As measured, USi3 (Pm-3m) has a formation enthalpy of -130.6 kJ/mol (298 K). uranium trisilicide (USi3) (space group Pm-3m, no. 221) was studied in r²SCAN+D4, where its formation energy from the elements equals -0.34 eV/atom.